Relaxed structures from a DFT study of these cases:
- an O vacancy with added S near the interface of amorphous Al2O3 on amorphous InGaZnO4
- an O vacancy near the interface of amorphous Al2O3 on amorphous InGaZnO4

They can include metastable forms and reference structures, such as a clean host or a free molecule. Learned potentials proposed many of the starting structures, and made any amorphous part.

A periodic cell (Al52Ga20In20O157SZn20, charge +5, net moment 1 μB), relaxed in r2SCAN:
270
Lattice="11 0 0 0 11 0 0 0 25.6374" pbc="T T T"
O 0.239 9.999 0.264
In 2.518 3.841 0.4
Zn 3.47 0.504 0.687
Zn 6.569 10.799 0.683
In 3.289 7.348 1.034
O 5.729 2.995 1.106
O 1.304 7.791 1.131
Ga 5.717 4.891 1.221
O 3.89 5.347 1.205
In 0.005 6.103 1.167
In 9.326 8.991 1.167
O 9.248 4.178 1.298
S 6.228 7.257 1.397
Zn 10.897 3.061 1.517
O 10.991 1.178 1.629
O 3.014 2.166 1.636
O 3.376 9.73 1.601
Zn 1.495 9.751 1.752
O 7.534 7.553 2.134
O 0.997 4.511 2.18
O 5.773 0.212 2.328
O 5.021 7.731 2.325
Ga 6.019 2.008 2.584
O 9.994 7.339 2.617
O 8.971 10.372 2.669
O 6.727 4.875 2.84
Zn 8.393 3.639 3.095
Ga 10.473 0.321 3.171
O 7.689 1.913 3.301
In 4.438 9.927 3.416
Ga 3.054 2.038 3.452
Zn 8.469 6.337 3.504
O 0.615 9.763 3.472
O 1.675 6.797 3.593
O 4.86 2.58 3.913
Ga 1.64 4.917 3.876
Ga 0.234 7.92 3.881
O 3.072 0.361 4.137
Zn 5.37 4.694 4.153
O 9.399 4.704 4.291
In 7.695 10.96 4.256
O 1.871 3.06 4.359
O 6.2 9.499 4.391
O 3.538 5.094 4.515
Zn 3.375 6.972 4.577
O 10.419 1.3 4.702
O 3.328 8.795 4.992
Zn 1.822 10.157 4.992
O 8.033 6.862 5.362
Zn 0.173 2.974 5.49
Ga 5.665 2.376 5.662
O 6.344 4.102 5.732
O 1.019 4.969 5.729
In 6.392 8 5.675
O 10.954 8.022 5.658
O 8.898 10.078 5.775
O 6.752 0.965 5.887
In 8.571 4.802 6.18
In 2.839 3.985 6.328
O 4.88 6.781 6.292
O 4.096 2.243 6.608
In 9.995 0.62 6.715
O 1.084 10.684 6.712
Zn 0.525 6.487 6.758
In 9.142 8.229 6.764
O 9.681 2.859 6.976
Zn 2.698 0.912 7.116
O 1.453 2.569 7.129
In 3.748 8.336 7.111
O 4.255 10.38 7.331
Zn 5.711 5.29 7.488
O 9.713 6.224 7.509
O 7.046 8.724 7.606
O 1.817 7.706 7.699
In 6.503 10.87 7.66
O 3.999 4.461 8.002
O 7.516 4.557 7.971
Ga 0.922 9.348 7.979
O 8.502 0.481 8.258
In 8.079 2.613 8.548
O 10.204 8.984 8.539
O 6.066 1.907 8.581
Ga 4.392 2.713 8.588
In 0.271 3.139 8.755
O 0.009 1.037 9.08
O 3.356 1.167 9.119
Zn 8.719 5.562 9.14
O 4.216 8.385 9.183
O 5.886 6.169 9.295
Ga 3.965 10.284 9.254
O 2.006 9.812 9.424
O 9.515 3.816 9.72
In 6.343 8.182 9.659
O 5.84 10.391 9.742
Zn 2.282 7.737 9.758
Zn 1.624 0.636 10.037
O 1.651 3.891 10.113
Ga 10.021 7.976 10.144
In 9.472 0.217 10.235
O 8.335 7.155 10.215
O 4.537 3.438 10.408
Ga 4.726 5.301 10.389
O 0.52 7.002 10.441
Zn 6.074 1.264 10.532
O 7.961 1.668 10.572
O 3.212 6.395 10.804
Ga 2.907 3.022 11.25
O 9.756 9.44 11.267
In 1.338 5.426 11.619
O 2.218 1.391 11.671
In 9.049 2.977 11.726
O 3.402 9.35 11.836
Zn 7.511 6.391 11.999
Ga 4.264 7.518 12.004
O 5.918 8.489 11.991
O 10.275 1.163 12.075
O 5.449 5.924 12.062
O 5.222 1.201 12.225
O 10.897 3.702 12.37
O 8.172 4.679 12.47
Zn 4.973 10.325 12.472
O 2.802 4.205 12.635
Ga 0.927 1.173 12.942
Ga 9.778 8.985 13.061
O 8.301 7.818 13.238
Ga 2.256 9.077 13.286
O 0.497 8.255 13.357
Zn 4.378 4.867 13.457
O 0.404 5.572 13.545
O 3.212 7.32 13.473
Ga 5.991 1.985 13.662
O 7.883 2.16 13.663
Ga 6.682 8.467 13.818
O 1.447 10.693 13.853
O 5.912 3.788 13.978
Al 7.719 4.119 14.085
O 6.229 10.218 14.105
Al 10.988 3.972 14.2
O 0.598 2.273 14.356
O 9.5 10.082 14.516
Al 0.55 6.961 14.575
In 9.29 1.172 14.935
O 9.341 3.783 14.925
O 7.414 5.621 15.059
O 3.053 9.218 15.073
O 5.693 7.628 15.244
O 4.092 5.688 15.336
Al 3.575 7.495 15.298
O 5.332 1.479 15.358
O 1.899 6.728 15.63
O 10.139 7.273 15.556
Al 1.872 10.409 15.613
Al 6.149 10.951 15.711
O 3.004 3.37 15.759
O 0.639 4.243 15.93
Al 5.78 5.745 15.857
Al 2.404 5.031 16.034
Al 9.771 9.027 15.969
Al 1.339 2.49 16.081
Al 8.596 6.533 16.062
O 7.795 0.346 16.27
O 2.168 0.969 16.271
O 8.138 8.311 16.316
Al 4.555 2.776 16.372
O 0.39 9.675 16.361
O 10.473 1.917 16.607
Al 9.727 3.61 16.748
O 5.692 4.132 16.776
O 5.482 9.771 16.828
Al 6.482 8.254 16.944
O 8.915 5.198 17.216
O 8.028 2.857 17.29
O 3.874 7.657 17.254
O 6.639 6.414 17.39
Al 7.226 4.384 17.636
O 2.65 10.137 17.692
Al 7.84 1.199 17.824
O 2.351 5.234 17.803
Al 4.117 9.298 17.832
O 4.216 1.924 17.87
O 1.501 2.59 18.027
Al 2.56 1.03 18.108
Al 0.903 9.565 18.079
Al 2.68 6.866 18.324
O 10.325 3.604 18.537
O 1.275 7.889 18.534
Al 10.845 1.812 18.626
O 10.149 9.113 18.613
O 6.415 0.579 18.672
O 6.724 8.515 18.725
O 0.815 0.212 18.816
O 9.262 0.88 18.803
Al 1.191 4.266 18.775
Al 7.201 6.814 19.163
Al 9.42 5.036 19.343
O 8.951 6.816 19.307
Al 5.001 1.531 19.421
O 7.421 4.748 19.362
Al 10.659 7.476 19.371
O 0.198 5.676 19.47
O 4.514 9.351 19.628
Al 9.443 10.346 19.652
Al 6.335 9.991 19.771
O 3.284 0.875 19.857
O 3.52 6.71 19.871
O 2.169 4.094 20.294
O 0.454 1.958 20.422
O 5.834 2.85 20.432
O 5.977 6.429 20.408
O 7.943 10.196 20.484
Al 0.931 0.218 20.7
Al 4.825 7.784 20.712
Al 6.095 4.667 20.785
O 5.511 0.35 20.9
O 2.017 9.733 20.852
Al 3.682 10.467 20.922
Al 2.991 5.482 21.027
O 9.537 4.743 21.095
O 10.967 7.63 21.096
O 10.381 10.45 21.088
Al 1.406 2.971 21.441
O 6.173 8.788 21.486
Al 6.492 1.672 21.662
Al 0.059 5.79 21.661
O 4.416 4.694 21.804
Al 1.589 8.172 21.783
O 1.815 6.338 21.976
O 3.632 8.158 22.031
Al 7.625 9.55 22.076
O 8.148 2.185 22.169
Al 8.654 3.911 22.306
O 7.047 4.745 22.366
O 0.976 0.471 22.52
O 2.74 2.393 22.486
O 0.594 4.066 22.479
O 3.778 10.868 22.743
Al 10.596 10.247 22.844
Al 4.153 3.318 22.892
O 7.083 0.043 23.046
O 9.073 9.053 22.955
O 5.525 2.155 23.102
Al 2.422 0.839 23.319
O 10.302 6.048 23.282
O 0.718 8.873 23.319
Al 5.322 10.956 23.606
Al 8.377 1.205 23.69
Al 9.464 7.48 23.733
Al 4.126 8.079 23.683
Al 6.609 5.746 23.762
O 9.291 3.795 23.97
O 9.922 0.485 24.117
Al 0.049 4.327 24.106
O 7.752 7.071 24.116
O 5.285 6.822 24.183
O 5.352 9.286 24.22
O 4.113 3.463 24.649
O 2.779 8.11 24.781
Al 6.593 8.215 24.866
O 2.06 0.657 24.997
Al 5.641 2.48 25.014
Al 0.965 8.484 25.046
O 7.519 1.984 25.06
O 5.15 0.732 25.221
O 0.453 2.766 25.213
O 6.715 4.642 25.162
O 1.104 5.257 25.22
Al 0.299 0.874 25.431
O 10.202 7.668 25.361
Ga 8.283 3.651 25.489
O 7.647 9.458 25.626

A periodic cell (Al52Ga20In20O157SZn20, charge +6), relaxed in r2SCAN:
270
Lattice="11 0 0 0 11 0 0 0 25.6374" pbc="T T T"
O 0.272 9.892 0.214
Zn 3.622 1.136 0.393
In 2.531 3.94 0.415
O 6.545 8.589 0.426
Zn 4.965 9.96 0.571
O 5.664 2.826 1.008
In 10.86 5.887 1.117
Ga 5.664 4.704 1.17
O 3.939 5.335 1.241
O 1.066 7.709 1.188
O 9.345 4.104 1.426
In 3.077 7.201 1.378
S 6.466 7.353 1.428
In 9.623 8.775 1.388
Zn 1.614 9.807 1.644
O 0.172 1.013 1.717
O 2.925 2.287 1.686
Zn 0.011 2.907 1.707
O 3.422 9.263 1.726
O 5.229 0.137 2.058
O 1.078 4.48 2.158
O 7.775 7.551 2.164
Ga 6 1.73 2.419
O 5.337 7.653 2.382
O 6.733 4.837 2.691
O 10.126 7.096 2.747
O 9.093 10.221 2.712
O 7.658 1.699 3.144
Ga 10.599 0.167 3.246
Zn 8.313 3.473 3.154
O 2.026 6.744 3.448
O 0.743 9.62 3.403
Ga 3.103 1.943 3.479
Zn 8.581 6.221 3.595
In 4.425 9.876 3.569
O 4.939 2.4 3.844
Ga 1.806 4.835 3.837
Ga 0.491 7.76 3.825
O 2.961 0.255 4.115
Zn 5.472 4.533 4.091
O 1.868 2.971 4.324
O 9.373 4.517 4.308
O 6.298 9.544 4.359
In 7.894 10.93 4.36
O 3.659 4.943 4.509
O 10.347 1.194 4.723
Zn 3.57 6.835 4.74
O 3.374 8.7 5.077
Zn 1.802 9.985 5.066
O 8.079 6.809 5.382
Zn 0.179 2.885 5.47
Ga 5.724 2.272 5.634
O 6.47 3.968 5.64
O 1.132 4.974 5.636
O 0.131 7.923 5.586
In 6.496 8.047 5.685
O 9.042 9.993 5.849
O 6.856 0.905 5.925
In 8.609 4.7 6.211
In 2.868 3.872 6.31
O 4.987 6.768 6.273
O 4.139 2.148 6.551
In 9.276 8.123 6.748
Zn 0.639 6.417 6.781
O 1.129 10.613 6.761
In 10.069 0.566 6.866
O 9.716 2.806 6.986
Zn 2.763 0.83 7.134
O 1.456 2.497 7.096
In 3.846 8.278 7.208
O 4.313 10.328 7.38
Zn 5.754 5.281 7.524
O 9.808 6.13 7.471
O 7.092 8.7 7.623
O 1.896 7.636 7.742
In 6.541 10.841 7.726
O 4.058 4.399 7.918
O 7.535 4.543 7.979
Ga 0.989 9.272 8.034
O 8.521 0.446 8.337
O 10.266 8.887 8.534
O 6.102 1.887 8.578
In 8.114 2.601 8.598
Ga 4.435 2.687 8.593
In 0.325 3.125 8.764
O 10.996 1.016 9.108
O 3.389 1.14 9.104
Zn 8.769 5.552 9.143
O 5.893 6.157 9.306
O 4.27 8.356 9.255
Ga 4.006 10.249 9.339
O 2.048 9.769 9.463
O 9.575 3.828 9.702
In 6.398 8.162 9.71
Zn 2.29 7.651 9.813
O 5.883 10.388 9.793
Zn 1.645 0.597 10.015
O 1.71 3.962 10.03
O 8.361 7.133 10.211
Ga 10.045 7.963 10.199
In 9.454 0.228 10.349
O 4.565 3.45 10.385
Ga 4.758 5.313 10.446
O 0.525 6.968 10.5
Zn 6.122 1.293 10.559
O 7.992 1.757 10.608
O 3.237 6.375 10.869
Ga 2.908 3.07 11.196
O 9.76 9.413 11.308
O 2.172 1.46 11.596
In 1.225 5.349 11.713
In 9.196 3.028 11.755
O 3.458 9.382 11.807
Zn 7.554 6.406 12.039
Ga 4.283 7.533 12.03
O 5.96 8.49 12.005
O 5.481 5.947 12.099
O 10.135 1.039 12.222
O 5.227 1.225 12.22
O 0.058 3.608 12.381
O 8.2 4.688 12.458
Zn 5.021 10.342 12.478
O 2.821 4.194 12.624
Ga 0.851 1.369 12.847
Ga 9.812 9.034 13.144
Ga 2.258 9.138 13.229
O 8.35 7.821 13.27
Zn 4.371 4.872 13.441
O 0.523 8.318 13.442
O 3.193 7.405 13.49
Ga 6.012 2.03 13.634
O 7.887 2.216 13.69
O 0.509 5.645 13.721
O 1.481 10.815 13.68
Ga 6.741 8.502 13.828
O 5.911 3.829 13.981
Al 7.734 4.141 14.072
O 6.269 10.249 14.091
Al 0.004 4.005 14.163
O 0.51 2.222 14.438
O 9.499 10.076 14.62
Al 0.585 7.056 14.703
In 9.353 1.165 14.836
O 9.356 3.853 14.92
O 7.42 5.671 15.033
O 3.019 9.31 15.078
O 5.634 7.674 15.199
O 5.336 1.52 15.325
O 4.056 5.734 15.302
Al 3.577 7.581 15.284
Al 1.828 10.559 15.397
Al 6.176 0.012 15.68
O 2.995 3.374 15.726
O 10.187 7.367 15.723
Al 5.762 5.799 15.781
O 1.93 6.811 15.804
O 0.637 4.218 15.977
Al 2.401 5.032 15.997
Al 8.603 6.605 16.011
Al 1.32 2.475 16.097
O 7.814 0.42 16.237
O 8.052 8.346 16.215
Al 9.756 9.119 16.202
O 2.256 0.984 16.271
Al 4.593 2.855 16.291
O 0.466 9.834 16.287
O 10.421 1.896 16.667
Al 9.724 3.631 16.711
O 5.686 4.211 16.699
O 5.436 9.853 16.779
Al 6.411 8.293 16.859
O 8.904 5.264 17.214
O 8.002 2.973 17.306
O 3.865 7.759 17.275
O 6.567 6.476 17.35
Al 7.169 4.5 17.598
Al 7.849 1.3 17.755
O 2.373 5.183 17.783
Al 4.121 9.386 17.837
O 4.337 2.111 17.868
Al 0.987 9.714 17.962
O 2.711 10.33 17.985
Al 2.782 1.205 18.058
O 1.496 2.516 18.061
Al 2.529 6.897 18.107
O 9.936 9.155 18.227
O 1.224 8.036 18.371
O 10.345 3.636 18.489
O 6.403 0.658 18.562
Al 10.773 1.803 18.631
O 6.62 8.608 18.629
Al 1.117 4.282 18.695
O 9.118 0.96 18.902
O 0.419 0.033 18.967
Al 9.39 5.151 19.123
Al 7.129 6.928 19.117
Al 10.58 7.598 19.071
O 0.153 5.848 19.188
O 8.888 6.936 19.224
O 7.304 4.958 19.315
Al 5.134 1.684 19.446
Al 6.401 10.169 19.59
Al 9.488 10.352 19.56
O 3.435 1.033 19.834
O 3.292 6.706 19.76
O 4.588 9.384 19.778
O 1.901 4.133 20.329
O 0.413 1.902 20.41
O 5.959 2.979 20.425
O 7.934 9.87 20.403
O 5.925 6.677 20.478
Al 4.499 7.706 20.561
Al 0.758 0.19 20.761
Al 6.157 4.801 20.799
O 9.634 4.792 20.819
O 10.945 7.869 20.803
O 1.984 9.805 20.818
Al 3.609 10.581 20.811
O 5.777 0.455 20.891
Al 2.816 5.48 20.965
O 10.168 10.498 21.227
Al 10.839 6.095 21.311
Al 1.217 2.969 21.479
Al 6.703 1.882 21.722
O 4.302 4.769 21.729
Al 1.511 8.226 21.684
O 1.572 6.339 21.867
O 3.512 8.055 22.021
Al 7.9 9.859 22.144
O 8.371 2.513 22.244
O 7.185 4.901 22.297
Al 9.04 4.268 22.372
O 0.989 0.425 22.549
O 2.645 2.475 22.507
O 0.138 3.714 22.59
O 3.832 10.943 22.559
O 6.378 9.149 22.699
O 9.882 6.165 22.806
Al 4.11 3.392 22.861
O 7.296 0.387 22.953
O 5.644 2.515 23.026
Al 10.629 10.252 22.973
O 9.125 9.16 23.192
Al 2.477 0.84 23.27
O 0.751 8.811 23.302
Al 5.407 10.653 23.35
Al 8.558 1.463 23.684
Al 6.624 5.677 23.745
Al 9.298 7.47 23.717
Al 3.802 7.816 23.723
O 5.204 6.736 23.928
O 7.647 7.065 24.133
O 10.001 0.559 24.195
O 9.317 4.117 24.221
Al 6.287 8.188 24.206
Al 0.083 3.935 24.274
O 4.747 9.208 24.418
O 4.04 3.381 24.659
O 5.183 0.682 24.884
Al 5.777 2.408 24.852
O 2.577 7.631 24.897
O 2.131 0.558 24.97
O 7.617 2.103 25.048
Al 0.894 8.279 25.038
O 1.016 5.151 25.145
O 6.668 4.643 25.198
O 10.102 7.532 25.329
O 0.495 2.606 25.374
Al 0.357 0.768 25.484
Ga 8.275 3.72 25.626

A periodic cell (Al52Ga20In20O157SZn20, charge +6), relaxed in r2SCAN:
270
Lattice="11 0 0 0 11 0 0 0 25.6374" pbc="T T T"
O 7.471 9.078 0.094
O 0.244 10.022 0.204
In 2.3 3.769 0.364
Ga 5.177 4.606 0.514
Zn 3.586 0.474 0.688
Zn 6.159 10.274 0.678
O 5.807 2.91 0.966
O 3.638 5.391 1.046
In 3.255 7.448 1.105
In 9.337 9.055 1.058
In 0.016 6.14 1.206
O 1.251 7.861 1.166
O 9.142 4.114 1.415
Zn 10.787 3.041 1.519
O 0.057 1.163 1.641
O 3.059 2.174 1.585
O 3.379 9.609 1.649
Zn 1.482 9.814 1.72
S 6.087 6.902 2.028
O 5.457 0.185 2.151
O 0.916 4.488 2.184
O 6.077 5.365 2.333
Ga 5.975 1.903 2.448
O 9.963 7.411 2.573
O 8.978 10.335 2.645
O 4.808 7.439 2.774
O 7.246 7.441 2.781
Ga 10.473 0.303 3.16
O 7.627 1.803 3.187
Zn 8.591 3.364 3.283
Ga 3.031 2.042 3.406
O 1.671 6.777 3.542
O 0.635 9.789 3.467
In 4.367 9.941 3.526
Zn 8.747 6.432 3.719
O 4.87 2.567 3.795
Ga 0.278 7.952 3.84
Ga 1.602 4.897 3.874
Zn 5.289 4.626 4.034
O 3.003 0.385 4.141
O 1.815 3.024 4.303
O 9.39 4.685 4.283
In 7.795 10.957 4.327
O 6.191 9.598 4.402
O 3.494 5.053 4.495
Zn 3.411 6.958 4.524
O 10.238 1.323 4.658
O 3.26 8.785 5.02
Zn 1.784 10.161 5.038
O 6.55 4.034 5.346
Zn 0.191 2.895 5.509
O 8.035 6.841 5.474
Ga 5.722 2.386 5.572
O 10.891 7.927 5.593
In 6.413 8.041 5.64
O 0.996 4.931 5.715
O 8.955 10.046 5.812
O 6.803 0.986 5.896
In 8.566 4.759 6.207
O 4.904 6.793 6.247
In 2.83 3.961 6.307
O 4.154 2.262 6.523
O 1.046 10.676 6.732
In 9.986 0.607 6.804
Zn 0.517 6.456 6.756
In 9.141 8.193 6.822
O 9.672 2.85 6.972
Zn 2.756 0.903 7.099
O 1.462 2.52 7.097
In 3.744 8.32 7.112
O 4.237 10.378 7.325
O 9.714 6.159 7.524
Zn 5.665 5.426 7.575
O 7.017 8.732 7.599
O 1.804 7.685 7.682
In 6.469 10.881 7.678
O 4.016 4.46 7.933
O 7.404 4.525 7.91
Ga 0.926 9.327 8
O 8.464 0.463 8.296
O 10.212 8.94 8.535
O 6.056 1.893 8.581
In 8.058 2.607 8.586
Ga 4.407 2.732 8.57
In 0.269 3.148 8.74
O 10.948 1.045 9.076
O 3.351 1.181 9.078
Zn 8.638 5.54 9.13
O 4.207 8.367 9.165
Ga 3.942 10.268 9.278
O 5.889 6.174 9.372
O 2.004 9.803 9.428
O 9.499 3.836 9.679
In 6.332 8.203 9.699
Zn 2.267 7.654 9.756
O 5.81 10.4 9.758
Zn 1.597 0.639 9.982
O 1.691 3.914 10.016
Ga 10.017 7.926 10.146
O 8.314 7.14 10.194
In 9.426 0.214 10.299
O 4.546 3.444 10.38
O 0.507 6.945 10.439
Ga 4.728 5.302 10.479
Zn 6.077 1.295 10.557
O 7.958 1.733 10.595
O 3.212 6.387 10.843
Ga 2.893 3.023 11.197
O 9.731 9.389 11.24
O 2.169 1.407 11.606
In 9.173 2.993 11.741
In 1.209 5.314 11.653
O 3.422 9.369 11.812
Zn 7.532 6.377 12.013
Ga 4.247 7.524 12.025
O 5.917 8.497 11.981
O 5.453 5.942 12.123
O 10.139 0.998 12.17
O 5.213 1.221 12.24
O 0.039 3.566 12.344
O 8.184 4.664 12.456
Zn 4.981 10.343 12.475
O 2.823 4.183 12.594
Ga 0.839 1.296 12.855
Ga 9.795 9.001 13.044
O 8.318 7.811 13.238
Ga 2.251 9.132 13.249
O 0.514 8.294 13.378
Zn 4.359 4.84 13.462
O 3.192 7.383 13.498
O 0.506 5.598 13.64
Ga 6.001 2.009 13.667
O 7.882 2.188 13.693
Ga 6.699 8.475 13.791
O 1.454 10.775 13.755
O 5.912 3.809 13.999
Al 10.998 3.971 14.127
Al 7.734 4.113 14.075
O 6.246 10.221 14.101
O 0.486 2.192 14.425
O 9.502 10.077 14.504
Al 0.618 7.002 14.606
In 9.364 1.18 14.852
O 9.359 3.829 14.917
O 7.426 5.616 15.076
O 3.007 9.264 15.098
O 5.689 7.639 15.221
O 4.072 5.697 15.317
Al 3.571 7.532 15.293
O 5.348 1.488 15.367
Al 1.796 10.476 15.486
O 10.188 7.3 15.573
O 2.994 3.341 15.742
O 1.922 6.767 15.742
Al 6.198 10.977 15.695
Al 5.768 5.743 15.823
O 0.634 4.207 15.937
Al 9.779 9.044 15.946
Al 2.387 5.007 16.004
Al 8.648 6.537 16.016
Al 1.317 2.463 16.104
O 7.848 0.377 16.245
O 2.157 0.935 16.312
O 8.151 8.303 16.28
Al 4.555 2.779 16.367
O 0.391 9.728 16.355
O 10.439 1.909 16.683
Al 9.762 3.638 16.725
O 5.677 4.147 16.773
O 5.511 9.8 16.822
Al 6.491 8.25 16.88
O 8.944 5.24 17.237
O 8.047 2.928 17.316
O 3.901 7.679 17.251
O 6.605 6.434 17.387
Al 7.214 4.446 17.61
Al 7.918 1.255 17.773
O 2.346 5.188 17.783
Al 4.147 9.312 17.805
O 4.224 1.939 17.885
O 2.704 10.162 17.875
O 1.511 2.572 18.05
Al 2.584 1.034 18.133
Al 0.924 9.611 18.064
Al 2.607 6.86 18.173
O 10.355 3.637 18.548
O 1.254 7.912 18.484
O 6.464 0.653 18.613
Al 10.834 1.819 18.641
O 10.164 9.164 18.641
O 6.773 8.575 18.654
O 0.808 0.228 18.848
Al 1.2 4.24 18.777
O 9.228 0.883 18.894
Al 7.218 6.875 19.131
O 7.348 4.859 19.344
Al 9.448 5.088 19.275
O 8.972 6.856 19.273
Al 10.663 7.526 19.34
Al 5.038 1.592 19.427
O 0.247 5.714 19.495
Al 6.412 10.118 19.567
O 4.645 9.316 19.706
Al 9.428 10.332 19.713
O 3.454 6.647 19.757
O 3.344 0.905 19.914
O 2.175 4.049 20.301
O 5.857 2.876 20.438
O 0.467 1.964 20.452
O 6.027 6.629 20.484
O 7.899 9.924 20.525
Al 4.619 7.682 20.566
Al 0.954 0.231 20.697
Al 6.103 4.725 20.744
O 2.06 9.721 20.847
O 5.641 0.327 20.872
Al 3.732 10.474 20.918
O 9.55 4.811 21.037
Al 2.957 5.457 20.971
O 10.943 7.69 21.074
O 10.361 10.529 21.158
Al 1.443 2.937 21.488
Al 0.077 5.818 21.542
Al 6.538 1.706 21.713
O 4.425 4.776 21.758
Al 1.548 8.202 21.764
O 1.83 6.385 21.907
O 3.763 8.134 22.043
O 8.252 2.259 22.088
Al 8.698 3.964 22.244
Al 7.82 9.757 22.249
O 7.087 4.755 22.264
O 1.121 0.49 22.508
O 0.599 4.076 22.456
O 2.818 2.453 22.582
O 3.906 10.82 22.721
O 6.355 9.01 22.793
Al 4.217 3.442 22.92
Al 10.712 10.326 22.899
O 7.197 0.274 23.048
O 5.628 2.399 23.084
O 9.219 9.174 23.103
O 10.388 6.099 23.198
Al 2.578 0.83 23.33
O 0.798 8.912 23.311
Al 5.438 10.496 23.576
Al 8.525 1.385 23.652
Al 6.716 5.723 23.654
Al 9.531 7.505 23.677
Al 4.056 7.912 23.748
O 7.859 7.008 23.941
O 9.264 3.899 23.971
Al 10.992 4.494 24.019
O 10.035 0.603 24.102
O 5.355 6.742 24.077
Al 6.59 8.184 24.415
O 4.202 3.59 24.724
O 2.66 7.834 24.752
O 5.023 9.117 24.767
Al 5.795 2.257 24.888
O 5.218 0.599 25.043
O 2.148 0.656 25.006
O 7.625 2.055 25.015
Al 0.953 8.433 25.033
O 6.745 4.753 25.127
O 0.475 2.775 25.244
O 0.995 5.291 25.227
O 10.218 7.664 25.326
Al 0.375 0.9 25.427
Ga 8.248 3.721 25.532
